alpha-RhBi4: calculated and measured properties

Density. Calculations give 11.05 g/cm³ with r²SCAN+rVV10. Experiment gives 11 g/cm³ (α, X-ray) and 11.24 g/cm³ (α, pycnometric).